When V on Si's site in beta-Si3N4 in P63/m (charge -1, 2 unpaired electrons) is calculated with GGA-PBEsol (remark: its small supercell probably lowers the symmetry), the shortest V–N interatomic distance is 1.86 Å, the radial force constant of the shortest V–N pair is 16.6 eV/Å², the d(V–N) for the 2nd–3rd nearest N atoms is 1.92 Å, the k_stretch(V–N) for the 2nd–3rd closest N atoms to V is 13.1 eV/Å², the separation between vanadium and its 4th closest neighboring nitrogen atom is 1.95 Å and the k_stretch(V–N) for the 4th nearest N is 10.5 eV/Å².